Relaxed structures from a DFT study of Si on Se's site in Ge4Se3S (P-1)

They can include metastable forms and reference structures, such as a clean host or a free molecule. Learned potentials proposed many of the starting structures, and made any amorphous part.

A periodic cell (Ge32S8Se23Si, charge -2), relaxed in r2SCAN+rVV10 with forces of up to 0.13 eV/Å left:
64
Lattice="-11.7588 0.0165 -0.0215 3.5389 -2.9523 -10.8487 -3.7098 -11.5476 0.0072" pbc="T T T"
Ge -5.864 -13.454 -9.564
Ge -11.782 -13.362 -9.596
Ge -6.98 -7.67 -9.563
Ge -9.383 -10.544 -9.512
Ge -1.098 -7.706 -9.461
Ge -4.527 -4.812 -9.465
Ge -3.364 -10.569 -9.357
Ge 1.349 -4.774 -9.437
Se -8.379 -13.817 -9.263
Si -0.042 -10.951 -9.262
Se -5.897 -10.937 -9.273
Se -1.165 -5.148 -9.251
Se -2.536 -13.802 -9.217
Se -9.465 -7.989 -9.233
Se -7.03 -5.161 -9.22
Se -3.561 -8.059 -9.144
S -8.815 -10.932 -7.134
Se -6.556 -8.039 -7.056
S -9.958 -5.115 -7.083
S -4.077 -5.11 -7.079
Se -7.612 -2.214 -7.09
S -2.976 -10.923 -7.019
Se -0.666 -7.99 -6.999
Se -1.745 -2.23 -7.042
Ge -0.559 -10.547 -6.885
Ge -8.807 -13.322 -6.762
Ge -6.442 -10.583 -6.791
Ge -1.683 -4.774 -6.755
Ge -2.929 -13.336 -6.72
Ge -9.906 -7.533 -6.725
Ge -7.567 -4.732 -6.734
Ge -4.107 -7.5 -6.55
Ge -12.754 -12.634 -4.194
Ge -10.247 -9.697 -4.184
Ge -7.825 -6.918 -4.21
Ge -5.412 -4.059 -4.236
Ge -3.117 -1.193 -4.184
Ge -4.407 -9.668 -4.076
Ge -2.124 -6.88 -4.06
Ge 0.402 -3.924 -4.122
Se -10.238 -12.238 -3.889
Se -5.361 -6.529 -3.87
Se -11.325 -6.449 -3.88
Se -4.345 -12.241 -3.835
S -7.831 -9.346 -3.826
S -2.025 -9.288 -3.76
S -3.03 -3.608 -3.806
S -8.969 -3.517 -3.85
Se -10.787 -9.304 -1.684
Se -8.315 -6.433 -1.705
Se -5.977 -3.612 -1.732
Se -11.844 -3.532 -1.651
Se -3.59 -0.693 -1.686
Se -9.466 -0.613 -1.67
Se -4.887 -9.439 -1.582
Se -2.369 -6.441 -1.551
Ge -7.408 -9.695 -1.451
Ge -8.482 -3.928 -1.488
Ge -13.303 -9.631 -1.413
Ge -10.843 -6.774 -1.358
Ge -2.596 -3.928 -1.407
Ge -6.082 -1.102 -1.404
Ge -0.196 -0.983 -1.287
Ge -4.673 -7.06 -0.45

A periodic cell (Ge32S8Se23Si), relaxed in r2SCAN+rVV10:
64
Lattice="-11.7588 0.0165 -0.0215 3.5389 -2.9523 -10.8487 -3.7098 -11.5476 0.0072" pbc="T T T"
Ge -0.367 -13.221 -10.315
Ge -7.031 -7.653 -9.576
Ge -5.815 -13.459 -9.506
Ge -4.523 -4.763 -9.453
Ge 1.323 -4.812 -9.467
Ge -9.292 -10.685 -9.384
Ge -1.047 -7.76 -9.405
Se -2.608 -13.837 -9.255
Ge -3.262 -10.611 -9.277
Se -7.077 -5.089 -9.297
Se -8.34 -13.785 -9.184
Se -5.798 -10.925 -9.218
Se -9.511 -8.076 -9.229
Se -3.544 -8.077 -9.19
Se -1.167 -5.224 -9.217
Si -11.61 -11.403 -8.759
Se -11.28 -13.399 -7.248
Se -6.526 -7.945 -7.063
S -9.941 -5.104 -7.107
S -4.083 -5.145 -7.068
S -8.692 -10.902 -7.044
Se -1.698 -2.25 -6.994
S -2.978 -10.94 -6.905
Se -0.645 -7.981 -6.928
Ge -7.607 -4.543 -6.893
Ge -6.346 -10.491 -6.753
Ge -8.777 -13.278 -6.683
Ge -9.858 -7.552 -6.742
Ge -4.029 -7.54 -6.729
Ge -1.692 -4.789 -6.72
Ge 0.844 -1.841 -6.698
Ge -12.376 -10.496 -6.578
Ge -4.262 -9.839 -4.227
Ge -10.294 -9.693 -4.097
Ge -2.033 -6.978 -4.095
Ge -7.974 -6.874 -4.13
Ge -11.285 -4.009 -4.15
Ge -5.45 -3.911 -4.115
Ge -3.089 -1.159 -4.133
Ge -9.008 -1.127 -4.131
Se -5.439 -6.474 -3.851
Se -4.274 -12.33 -3.783
Se -10.212 -12.249 -3.826
S -7.886 -9.292 -3.812
Se -11.278 -6.555 -3.804
S -8.907 -3.565 -3.82
S -3.052 -3.563 -3.765
S -1.945 -9.398 -3.711
Se -4.982 -9.269 -1.669
Se -11.814 -3.669 -1.67
Se -10.767 -9.375 -1.577
Se -8.352 -6.455 -1.625
Se -2.508 -6.487 -1.584
Se -5.966 -3.567 -1.624
Se -9.406 -0.712 -1.595
Se -3.556 -0.645 -1.644
Ge -7.515 -9.664 -1.444
Ge -5.035 -6.725 -1.36
Ge -2.577 -3.953 -1.393
Ge -8.489 -3.918 -1.438
Ge -13.272 -9.748 -1.345
Ge -10.86 -6.833 -1.258
Ge -6.049 -1.037 -1.331
Ge -0.143 -1.132 -1.24

A periodic cell (Ge32S8Se23Si, atomic moments summing to 1.2 μB), relaxed in r2SCAN+rVV10:
64
Lattice="-11.7588 0.0165 -0.0215 3.5389 -2.9523 -10.8487 -3.7098 -11.5476 0.0072" pbc="T T T"
Ge -11.93 -13.198 -9.731
Ge -6.946 -7.618 -9.573
Ge -5.853 -13.472 -9.518
Ge -9.528 -10.426 -9.509
Ge -4.502 -4.78 -9.471
Ge 1.361 -4.806 -9.453
Ge -0.969 -7.913 -9.39
Ge -3.259 -10.661 -9.313
Se -1.111 -5.261 -9.252
Se -8.368 -13.802 -9.224
Se -2.569 -13.816 -9.239
Se -5.864 -10.953 -9.239
Si -0.208 -10.792 -9.211
Se -3.471 -8.144 -9.221
Se -9.447 -7.943 -9.24
Se -7.022 -5.109 -9.239
S -8.878 -10.879 -7.185
Se -7.648 -2.127 -7.199
Se -6.486 -7.998 -7.077
S -4.037 -5.192 -7.101
S -9.942 -5.11 -7.081
Se -1.717 -2.279 -7.02
S -2.949 -10.972 -6.947
Se -0.593 -8.019 -6.895
Ge -8.872 -13.269 -6.759
Ge -12.31 -10.558 -6.761
Ge -6.485 -10.547 -6.801
Ge -1.649 -4.83 -6.784
Ge -7.564 -4.651 -6.765
Ge -3.977 -7.592 -6.742
Ge -9.829 -7.52 -6.698
Ge 0.805 -1.854 -6.704
Ge -9.005 -1.121 -4.165
Ge -10.279 -9.719 -4.133
Ge -4.345 -9.735 -4.12
Ge -7.944 -6.903 -4.137
Ge -2.046 -6.939 -4.096
Ge -11.32 -3.955 -4.147
Ge -5.443 -3.943 -4.135
Ge -3.112 -1.15 -4.15
Se -10.203 -12.263 -3.849
Se -4.309 -12.269 -3.797
S -7.879 -9.321 -3.828
Se -11.289 -6.495 -3.799
Se -5.423 -6.489 -3.846
S -3.052 -3.563 -3.782
S -8.932 -3.547 -3.822
S -1.988 -9.337 -3.704
Se -11.845 -3.581 -1.654
Se -3.569 -0.662 -1.651
Se -10.765 -9.359 -1.623
Se -4.935 -9.331 -1.638
Se -8.348 -6.447 -1.631
Se -2.495 -6.441 -1.604
Se -5.969 -3.58 -1.649
Se -9.429 -0.675 -1.65
Ge -7.465 -9.676 -1.452
Ge -8.486 -3.911 -1.442
Ge -2.611 -3.898 -1.409
Ge -13.28 -9.702 -1.342
Ge -10.846 -6.839 -1.274
Ge -5 -6.806 -1.326
Ge -6.055 -1.055 -1.334
Ge -0.164 -1.062 -1.276

A periodic cell (Ge32S8Se23Si, charge +2), relaxed in r2SCAN+rVV10:
64
Lattice="-11.7588 0.0165 -0.0215 3.5389 -2.9523 -10.8487 -3.7098 -11.5476 0.0072" pbc="T T T"
Ge -0.341 -13.323 -10.317
Ge -3.692 -10.332 -10.021
Ge -5.887 -13.407 -9.528
Ge -7.074 -7.636 -9.546
Ge 1.36 -4.991 -9.484
Se -2.561 -14.024 -9.39
Ge -1.136 -7.793 -9.411
Ge -4.53 -4.74 -9.445
Se -7.086 -5.061 -9.312
Se -8.384 -13.749 -9.17
Se -6.037 -10.859 -9.233
Se -9.586 -8.093 -9.177
Se -3.659 -7.953 -9.213
Se -1.154 -5.268 -9.211
Ge -9.612 -10.637 -9.108
Si -11.955 -11.631 -8.512
S -2.202 -11.104 -7.613
S -9.929 -5.1 -7.101
S -4.083 -5.114 -7.056
Se -1.617 -2.178 -7.059
Se -7.578 -1.904 -7.059
Se -6.605 -7.886 -7.027
S -8.736 -10.876 -6.887
Se -0.655 -7.891 -6.871
Ge -7.587 -4.614 -6.885
Ge 0.985 -1.927 -6.907
Ge -8.737 -13.284 -6.65
Ge -6.367 -10.422 -6.736
Ge -9.879 -7.514 -6.681
Ge -4.09 -7.506 -6.697
Ge -1.685 -4.725 -6.711
Ge -12.335 -10.188 -5.944
Ge -11.272 -3.987 -4.176
Ge -8.91 -1.184 -4.162
Ge -3.077 -1.152 -4.165
Ge -4.376 -9.781 -4.147
Ge -7.944 -6.923 -4.143
Ge -2.044 -6.869 -4.128
Ge -5.458 -3.893 -4.133
Ge -10.198 -9.757 -4.027
Se -4.24 -12.275 -3.898
Se -5.441 -6.48 -3.864
Se -10.128 -12.279 -3.755
S -1.987 -9.354 -3.819
S -7.836 -9.325 -3.768
Se -11.289 -6.524 -3.798
S -8.88 -3.593 -3.805
S -3.051 -3.555 -3.81
Se -11.819 -3.643 -1.703
Se -9.387 -0.713 -1.66
Se -10.762 -9.363 -1.575
Se -4.943 -9.279 -1.622
Se -2.521 -6.467 -1.601
Se -8.422 -6.435 -1.589
Se -5.934 -3.609 -1.61
Se -3.508 -0.68 -1.648
Ge -13.252 -9.77 -1.403
Ge -7.469 -9.725 -1.388
Ge -5.015 -6.714 -1.382
Ge -8.473 -3.861 -1.407
Ge -2.587 -3.917 -1.439
Ge -0.13 -1.122 -1.383
Ge -10.945 -6.81 -1.266
Ge -5.99 -1.086 -1.249

A periodic cell (Ge32S8Se23Si, charge -1, atomic moments summing to 0.5 μB), relaxed in r2SCAN+rVV10:
64
Lattice="-11.7588 0.0165 -0.0215 3.5389 -2.9523 -10.8487 -3.7098 -11.5476 0.0072" pbc="T T T"
Ge -11.926 -13.188 -9.749
Ge -9.521 -10.458 -9.589
Ge -6.972 -7.624 -9.576
Ge -5.847 -13.478 -9.518
Ge -4.512 -4.789 -9.478
Ge 1.352 -4.784 -9.429
Se -5.843 -10.967 -9.269
Ge -3.199 -10.674 -9.274
Ge -0.947 -7.972 -9.345
Se -8.374 -13.82 -9.248
Se -2.599 -13.792 -9.212
Se -3.457 -8.157 -9.224
Se -9.465 -7.923 -9.228
Se -1.109 -5.264 -9.25
Se -7.031 -5.112 -9.247
Si -0.202 -10.786 -9.146
S -8.877 -10.89 -7.202
Se -7.648 -2.122 -7.19
Se -6.486 -8.022 -7.084
S -4.035 -5.206 -7.109
S -9.937 -5.088 -7.062
Se -1.748 -2.279 -7.012
S -3.002 -10.957 -6.913
Se -0.61 -7.991 -6.862
Ge -8.869 -13.263 -6.787
Ge -6.493 -10.58 -6.842
Ge -3.981 -7.608 -6.756
Ge -1.647 -4.835 -6.791
Ge -7.558 -4.633 -6.771
Ge -12.352 -10.544 -6.742
Ge -9.832 -7.504 -6.705
Ge 0.77 -1.848 -6.69
Ge -12.722 -12.661 -4.17
Ge -11.31 -3.969 -4.151
Ge -3.109 -1.153 -4.166
Ge -10.291 -9.702 -4.137
Ge -4.344 -9.746 -4.13
Ge -2.02 -6.955 -4.12
Ge -7.934 -6.892 -4.137
Ge -5.438 -3.937 -4.138
Se -10.215 -12.247 -3.859
Se -4.316 -12.274 -3.782
S -7.879 -9.309 -3.831
Se -11.264 -6.507 -3.81
Se -5.409 -6.478 -3.836
S -8.928 -3.554 -3.827
S -3.05 -3.563 -3.777
S -1.987 -9.348 -3.71
Se -11.834 -3.59 -1.655
Se -5.968 -3.566 -1.656
Se -3.575 -0.641 -1.666
Se -10.773 -9.357 -1.618
Se -4.936 -9.332 -1.636
Se -8.328 -6.44 -1.638
Se -2.479 -6.444 -1.614
Se -9.428 -0.673 -1.642
Ge -7.469 -9.657 -1.458
Ge -8.483 -3.909 -1.451
Ge -2.597 -3.904 -1.401
Ge -13.288 -9.699 -1.329
Ge -10.836 -6.834 -1.257
Ge -4.984 -6.81 -1.313
Ge -6.059 -1.039 -1.348
Ge -0.156 -1.066 -1.236

A periodic cell (Ge32S8Se23Si, charge +1, atomic moments summing to 0.6 μB), relaxed in r2SCAN+rVV10 with forces of up to 0.10 eV/Å left:
64
Lattice="-11.7588 0.0165 -0.0215 3.5389 -2.9523 -10.8487 -3.7098 -11.5476 0.0072" pbc="T T T"
Ge -0.448 -13.198 -10.339
Ge -7.027 -7.665 -9.573
Ge -5.836 -13.441 -9.524
Ge -1.099 -7.731 -9.502
Ge 1.326 -4.847 -9.484
Ge -4.515 -4.775 -9.442
Se -2.596 -13.874 -9.261
Ge -9.287 -10.725 -9.278
Ge -3.325 -10.566 -9.345
Se -7.069 -5.09 -9.299
Se -8.345 -13.792 -9.181
Se -5.841 -10.895 -9.219
Se -9.508 -8.149 -9.203
Se -3.589 -8.042 -9.205
Se -1.172 -5.208 -9.217
Si -11.546 -11.559 -8.637
Se -11.228 -13.464 -7.145
Se -6.535 -7.937 -7.056
S -9.946 -5.143 -7.127
S -4.081 -5.128 -7.056
S -8.66 -10.928 -6.981
S -3.002 -10.929 -6.954
Se -0.656 -7.999 -6.999
Se -1.681 -2.236 -7.01
Ge -7.602 -4.627 -6.889
Ge -8.704 -13.322 -6.658
Ge -6.315 -10.479 -6.736
Ge -9.876 -7.577 -6.727
Ge -4.037 -7.521 -6.721
Ge -1.69 -4.774 -6.713
Ge 0.846 -1.821 -6.698
Ge -0.687 -10.464 -6.534
Ge -4.278 -9.804 -4.212
Ge -8.952 -1.151 -4.163
Ge -10.263 -9.728 -4.113
Ge -7.968 -6.894 -4.131
Ge -2.059 -6.927 -4.084
Ge -11.295 -3.971 -4.145
Ge -5.44 -3.906 -4.136
Ge -3.078 -1.156 -4.132
Se -5.436 -6.47 -3.857
Se -10.166 -12.265 -3.8
Se -4.254 -12.299 -3.789
S -7.873 -9.314 -3.798
Se -11.296 -6.518 -3.822
S -8.91 -3.571 -3.818
S -3.042 -3.562 -3.773
S -1.959 -9.358 -3.736
Se -10.765 -9.358 -1.604
Se -4.989 -9.251 -1.642
Se -2.52 -6.461 -1.581
Se -8.37 -6.449 -1.632
Se -11.823 -3.621 -1.647
Se -5.95 -3.593 -1.628
Se -9.393 -0.694 -1.643
Se -3.54 -0.652 -1.641
Ge -13.263 -9.736 -1.374
Ge -7.528 -9.675 -1.424
Ge -5.041 -6.692 -1.365
Ge -8.481 -3.913 -1.429
Ge -2.589 -3.923 -1.399
Ge -10.874 -6.817 -1.298
Ge -6.029 -1.064 -1.297
Ge -0.117 -1.098 -1.283

A periodic cell (Ge32S8Se23Si, charge -2), relaxed in r2SCAN+rVV10:
64
Lattice="-11.7588 0.0165 -0.0215 3.5389 -2.9523 -10.8487 -3.7098 -11.5476 0.0072" pbc="T T T"
Ge -4.83 -4.514 -10.4
Ge -11.764 -13.474 -9.567
Ge -5.879 -13.44 -9.488
Ge -9.299 -10.611 -9.503
Ge -6.965 -7.632 -9.546
Ge -1.078 -7.646 -9.464
Ge -3.391 -10.534 -9.386
Ge 1.351 -4.845 -9.432
Se -8.389 -13.697 -9.3
Se -7.15 -5.126 -9.31
Se -2.495 -13.856 -9.189
Se -0.053 -10.955 -9.219
Se -5.907 -10.898 -9.194
Se -9.457 -8.05 -9.231
Se -3.557 -8.023 -9.149
Se -1.183 -5.151 -9.147
S -8.84 -10.946 -7.085
Se -7.591 -2.233 -7.072
S -2.938 -10.964 -7.015
Se -0.612 -8.035 -6.973
Se -6.533 -7.949 -7.027
S -9.896 -5.178 -7.048
S -4.056 -5.148 -7.006
Se -1.758 -2.211 -6.991
Ge -7.487 -4.773 -6.799
Ge -5.066 -1.835 -6.786
Ge -12.314 -10.581 -6.716
Ge -6.484 -10.501 -6.718
Ge -9.844 -7.582 -6.723
Ge 0.797 -1.826 -6.666
Ge -4.01 -7.46 -6.625
Ge -1.767 -4.775 -6.642
Ge -2.03 -6.98 -4.157
Ge -11.321 -3.986 -4.162
Ge -5.408 -3.975 -4.211
Ge -4.341 -9.757 -4.12
Ge -10.241 -9.709 -4.133
Ge -7.924 -6.89 -4.117
Ge -3.156 -1.108 -4.106
Ge -9.055 -1.132 -3.986
Se -10.229 -12.268 -3.914
Se -4.362 -12.284 -3.772
S -7.85 -9.306 -3.797
Se -11.268 -6.529 -3.843
Se -5.405 -6.502 -3.802
S -8.932 -3.57 -3.832
S -3.064 -3.518 -3.768
S -1.97 -9.365 -3.738
Se -2.482 -6.439 -1.65
Se -11.845 -3.622 -1.665
Se -6.001 -3.538 -1.696
Se -10.712 -9.366 -1.645
Se -4.877 -9.356 -1.625
Se -8.357 -6.426 -1.612
Si -9.489 -0.658 -1.603
Se -3.629 -0.636 -1.61
Ge -8.5 -3.856 -1.497
Ge -6.141 -1.023 -1.451
Ge -13.252 -9.763 -1.366
Ge -7.416 -9.659 -1.409
Ge -2.589 -3.926 -1.396
Ge -10.842 -6.85 -1.328
Ge -4.956 -6.833 -1.29
Ge -0.127 -1.097 -1.261

A periodic cell (Ge32S8Se23Si), relaxed in r2SCAN+rVV10:
64
Lattice="-11.7588 0.0165 -0.0215 3.5389 -2.9523 -10.8487 -3.7098 -11.5476 0.0072" pbc="T T T"
Ge -11.809 -13.401 -9.637
Ge -5.833 -13.461 -9.481
Ge -9.328 -10.591 -9.489
Ge -6.945 -7.787 -9.533
Ge -1.106 -7.643 -9.522
Ge 1.303 -4.773 -9.485
Ge -3.429 -10.578 -9.426
Ge -4.39 -4.855 -9.414
Se -8.357 -13.863 -9.3
Se -2.533 -13.784 -9.252
Se -5.943 -10.933 -9.224
Se -0.092 -10.911 -9.223
Se -9.455 -8.051 -9.227
Se -3.595 -8.039 -9.206
Se -6.941 -5.236 -9.224
Se -1.246 -5.107 -9.221
S -8.857 -10.971 -7.108
S -2.976 -10.941 -7.05
S -9.97 -5.119 -7.093
Se -7.609 -2.225 -7.136
Se -6.536 -8.016 -7.029
Se -0.658 -7.976 -7.022
S -4.072 -5.154 -7.037
Se -1.738 -2.206 -6.97
Ge -8.784 -13.387 -6.817
Ge -2.897 -13.357 -6.725
Ge -6.476 -10.572 -6.734
Ge -12.357 -10.529 -6.732
Ge -4.022 -7.58 -6.7
Ge -9.908 -7.542 -6.728
Ge -1.679 -4.761 -6.721
Ge -7.626 -4.718 -6.705
Ge -8.899 -1.219 -4.311
Ge -10.246 -9.729 -4.148
Ge -4.349 -9.702 -4.128
Ge -7.952 -6.896 -4.122
Ge -2.106 -6.807 -4.125
Ge -5.404 -3.911 -4.134
Ge 0.424 -3.945 -4.116
Se -10.103 -12.297 -3.91
Se -11.328 -6.475 -3.869
S -8.903 -3.615 -3.929
Ge -2.9 -1.094 -3.913
S -7.878 -9.312 -3.776
S -2.035 -9.192 -3.82
Se -5.426 -6.472 -3.838
S -3.008 -3.482 -3.715
Se -3.954 -12.158 -3.583
Si -13.661 -12.108 -2.136
Se -10.832 -9.411 -1.691
Se -5.984 -3.557 -1.672
Se -4.925 -9.311 -1.639
Se -8.409 -6.396 -1.633
Se -2.516 -6.422 -1.616
Ge -8.532 -3.826 -1.563
Se -11.814 -3.706 -1.596
Ge -13.401 -9.703 -1.497
Se -3.586 -0.641 -1.515
Ge -7.449 -9.632 -1.394
Ge -10.905 -6.869 -1.357
Ge -6.122 -1.032 -1.427
Ge -5.019 -6.791 -1.326
Ge -2.579 -3.933 -1.333
Ge -11.644 -1.368 -0.586

A periodic cell (Ge32S8Se23Si, atomic moments summing to 1.2 μB), relaxed in r2SCAN+rVV10:
64
Lattice="-11.7588 0.0165 -0.0215 3.5389 -2.9523 -10.8487 -3.7098 -11.5476 0.0072" pbc="T T T"
Ge -11.774 -13.415 -9.648
Ge -5.827 -13.462 -9.5
Ge -9.325 -10.565 -9.503
Ge -6.952 -7.698 -9.53
Ge -1.085 -7.672 -9.515
Ge 1.344 -4.774 -9.503
Ge -3.43 -10.577 -9.439
Ge -4.489 -4.826 -9.446
Se -8.342 -13.836 -9.251
Se -2.508 -13.799 -9.238
Se -5.941 -10.931 -9.217
Se -0.084 -10.913 -9.231
Se -9.461 -8.026 -9.243
Se -3.582 -8.045 -9.225
Se -7.009 -5.165 -9.241
Se -1.168 -5.141 -9.23
S -8.876 -10.94 -7.112
S -2.98 -10.942 -7.05
S -4.054 -5.166 -7.064
S -9.949 -5.135 -7.133
Se -7.609 -2.219 -7.14
Se -6.528 -7.999 -7.03
Se -0.651 -8.009 -7.009
Se -1.726 -2.224 -6.993
Ge -8.817 -13.349 -6.764
Ge -7.577 -4.739 -6.76
Ge -2.897 -13.35 -6.715
Ge -12.355 -10.552 -6.744
Ge -6.498 -10.547 -6.733
Ge -4.004 -7.584 -6.722
Ge -9.889 -7.544 -6.745
Ge -1.667 -4.774 -6.736
Ge 0.366 -3.971 -4.155
Ge -4.281 -9.791 -4.111
Ge -10.258 -9.652 -4.146
Ge -2.034 -7.013 -4.108
Ge -7.953 -6.849 -4.098
Ge -5.475 -3.914 -4.114
Ge -9.062 -1.108 -4.135
Ge -3.132 -1.121 -4.065
Se -10.238 -12.217 -3.969
S -9.001 -3.525 -3.922
S -7.874 -9.272 -3.801
Se -11.288 -6.498 -3.846
Se -5.432 -6.449 -3.818
Se -4.304 -12.309 -3.699
S -1.928 -9.408 -3.67
S -3.103 -3.538 -3.74
Se -4.891 -9.347 -1.661
Si -9.29 -0.773 -1.669
Se -10.694 -9.33 -1.626
Se -2.49 -6.475 -1.627
Se -8.391 -6.329 -1.62
Ge -8.594 -3.689 -1.551
Se -11.86 -3.638 -1.646
Se -6.079 -3.468 -1.645
Se -3.663 -0.624 -1.617
Ge -6.267 -0.957 -1.482
Ge -7.424 -9.646 -1.428
Ge -2.627 -3.958 -1.375
Ge -13.129 -9.878 -1.3
Ge -10.844 -6.798 -1.323
Ge -4.989 -6.836 -1.319
Ge 0.062 -1.186 -1.246

A periodic cell (Ge32S8Se23Si, charge +2), relaxed in r2SCAN+rVV10:
64
Lattice="-11.7588 0.0165 -0.0215 3.5389 -2.9523 -10.8487 -3.7098 -11.5476 0.0072" pbc="T T T"
Ge -11.835 -13.36 -9.644
Ge -1.066 -7.566 -9.578
Ge -5.846 -13.42 -9.534
Ge -9.27 -10.591 -9.452
Ge -3.445 -10.575 -9.527
Ge -6.966 -7.77 -9.506
Ge -4.409 -4.787 -9.404
Ge 1.292 -4.752 -9.406
Se -8.37 -13.818 -9.282
Se -5.956 -10.895 -9.253
Se -0.057 -10.88 -9.269
Se -2.529 -13.772 -9.242
Se -9.441 -8.062 -9.182
Se -3.562 -8.019 -9.246
Se -6.978 -5.188 -9.238
Se -1.264 -5.048 -9.231
S -8.815 -10.974 -7.079
S -2.987 -10.845 -7.136
Se -0.669 -7.907 -7.053
Se -7.564 -2.249 -7.052
Se -6.55 -7.974 -7.015
S -9.971 -5.088 -7.032
S -4.115 -5.098 -7.028
Se -1.74 -2.162 -7.001
Ge -8.696 -13.376 -6.771
Ge -0.621 -10.434 -6.825
Ge -2.937 -13.241 -6.749
Ge -6.433 -10.55 -6.742
Ge -9.92 -7.516 -6.68
Ge -4.065 -7.508 -6.674
Ge -7.623 -4.786 -6.724
Ge -1.706 -4.722 -6.718
Ge -12.348 -12.595 -4.914
Ge -10.152 -9.713 -4.222
Ge -4.31 -9.691 -4.175
Ge -7.894 -6.904 -4.133
Ge -2.036 -6.804 -4.114
Ge -5.455 -4.005 -4.138
S -1.972 -9.231 -3.95
Ge -2.999 -1.196 -4.029
Se -10.01 -12.253 -3.944
Se -5.375 -6.543 -3.856
Ge 0.269 -3.792 -3.933
Se -4.003 -12.215 -3.825
S -7.807 -9.305 -3.811
Se -11.275 -6.366 -3.826
S -3.056 -3.586 -3.765
S -9.243 -2.835 -3.269
Si -10.148 -0.948 -2.401
Ge -13.273 -10.025 -1.772
Se -10.809 -9.457 -1.758
Se -4.855 -9.408 -1.659
Se -8.39 -6.49 -1.625
Se -2.51 -6.505 -1.61
Se -5.927 -3.641 -1.628
Se -3.552 -0.694 -1.587
Se -12.006 -3.711 -1.473
Ge -7.379 -9.69 -1.421
Ge -6.068 -1.109 -1.401
Ge -10.913 -6.907 -1.348
Ge -4.996 -6.9 -1.336
Ge -2.758 -3.997 -1.331
Ge -8.28 -4.121 -0.794
Ge -11.748 -1.388 -0.558

A periodic cell (Ge32S8Se23Si, charge -1, atomic moments summing to 0.5 μB), relaxed in r2SCAN+rVV10:
64
Lattice="-11.7588 0.0165 -0.0215 3.5389 -2.9523 -10.8487 -3.7098 -11.5476 0.0072" pbc="T T T"
Ge -11.77 -13.421 -9.661
Ge -5.817 -13.474 -9.489
Ge -9.321 -10.561 -9.517
Ge -6.971 -7.688 -9.539
Ge -1.088 -7.675 -9.502
Ge -4.517 -4.826 -9.464
Ge 1.345 -4.792 -9.491
Ge -3.413 -10.594 -9.425
Se -8.341 -13.839 -9.254
Se -2.501 -13.811 -9.235
Se -5.922 -10.943 -9.208
Se -0.073 -10.913 -9.232
Se -3.581 -8.063 -9.215
Se -9.471 -8.02 -9.227
Se -7.037 -5.158 -9.227
Se -1.186 -5.146 -9.213
S -8.857 -10.937 -7.113
S -4.073 -5.171 -7.079
S -9.972 -5.116 -7.093
Se -7.61 -2.212 -7.137
S -2.963 -10.958 -7.037
Se -6.53 -8.008 -7.037
Se -0.653 -8.01 -7
Se -1.723 -2.236 -6.988
Ge -8.815 -13.341 -6.755
Ge -2.879 -13.364 -6.698
Ge -12.343 -10.565 -6.732
Ge -6.484 -10.554 -6.723
Ge -4.013 -7.583 -6.718
Ge -9.901 -7.526 -6.715
Ge -1.687 -4.784 -6.731
Ge -7.596 -4.724 -6.727
Ge -10.217 -9.655 -4.153
Ge 0.364 -3.99 -4.152
Ge -9.022 -1.125 -4.151
Ge -4.282 -9.8 -4.074
Ge -2.046 -7.032 -4.092
Ge -7.946 -6.849 -4.085
Ge -5.478 -3.896 -4.1
Se -10.195 -12.231 -4.001
Ge -3.118 -1.089 -4.019
Se -11.294 -6.523 -3.863
S -8.987 -3.561 -3.947
S -7.835 -9.275 -3.801
Se -5.428 -6.434 -3.808
Se -4.302 -12.3 -3.671
S -1.929 -9.413 -3.666
S -3.112 -3.515 -3.727
Se -11.841 -3.663 -1.658
Si -9.324 -0.791 -1.727
Se -10.659 -9.358 -1.648
Se -4.88 -9.335 -1.624
Se -2.483 -6.47 -1.611
Se -8.391 -6.32 -1.622
Ge -8.622 -3.624 -1.585
Se -6.103 -3.455 -1.644
Se -3.69 -0.605 -1.589
Ge -6.33 -0.939 -1.521
Ge -7.427 -9.635 -1.416
Ge -2.595 -3.949 -1.37
Ge -13.13 -9.896 -1.265
Ge -10.832 -6.821 -1.346
Ge -4.98 -6.828 -1.309
Ge 0.039 -1.161 -1.146

A periodic cell (Ge32S8Se23Si, charge +1, atomic moments summing to 0.6 μB), relaxed in r2SCAN+rVV10:
64
Lattice="-11.7588 0.0165 -0.0215 3.5389 -2.9523 -10.8487 -3.7098 -11.5476 0.0072" pbc="T T T"
Ge -11.803 -13.384 -9.613
Ge -5.841 -13.439 -9.491
Ge -9.315 -10.597 -9.461
Ge -3.444 -10.559 -9.461
Ge -6.93 -7.802 -9.541
Ge -1.09 -7.649 -9.541
Ge 1.321 -4.733 -9.489
Ge -4.359 -4.825 -9.417
Se -8.353 -13.847 -9.279
Se -6.913 -5.232 -9.252
Se -2.525 -13.763 -9.22
Se -5.959 -10.918 -9.237
Se -0.088 -10.902 -9.204
Se -9.438 -8.059 -9.226
Se -3.587 -8.021 -9.226
Se -1.214 -5.105 -9.248
S -8.855 -10.962 -7.085
S -2.999 -10.9 -7.077
S -9.95 -5.123 -7.126
Se -7.601 -2.225 -7.109
Se -6.53 -8.003 -7.039
Se -0.655 -7.969 -7.029
S -4.05 -5.14 -7.049
Se -1.738 -2.193 -6.977
Ge -8.773 -13.38 -6.795
Ge -2.928 -13.302 -6.702
Ge -6.468 -10.557 -6.741
Ge -0.624 -10.52 -6.711
Ge -4.013 -7.574 -6.719
Ge -9.9 -7.547 -6.735
Ge -7.618 -4.721 -6.706
Ge -1.658 -4.75 -6.729
Ge -8.844 -1.266 -4.336
Ge -10.263 -9.747 -4.162
Ge -4.4 -9.652 -4.174
Ge -7.956 -6.919 -4.12
Ge -2.113 -6.757 -4.137
Ge -5.407 -3.927 -4.128
Ge 0.43 -3.933 -4.117
S -2.071 -9.151 -3.881
Se -11.331 -6.452 -3.859
S -8.899 -3.63 -3.898
Ge -2.957 -1.123 -3.95
Se -10.117 -12.298 -3.845
S -7.902 -9.332 -3.765
Se -5.429 -6.482 -3.835
Se -4.008 -12.134 -3.699
S -3.013 -3.51 -3.71
Si -13.821 -12.095 -2.254
Se -10.917 -9.415 -1.711
Se -4.929 -9.33 -1.658
Se -5.963 -3.597 -1.654
Ge -13.454 -9.727 -1.613
Se -8.411 -6.423 -1.632
Se -2.512 -6.445 -1.623
Se -11.844 -3.701 -1.589
Ge -8.507 -3.872 -1.504
Se -3.542 -0.666 -1.532
Ge -7.439 -9.655 -1.384
Ge -10.927 -6.875 -1.346
Ge -5.019 -6.815 -1.323
Ge -2.608 -3.951 -1.325
Ge -6.064 -1.077 -1.329
Ge -11.62 -1.439 -0.551
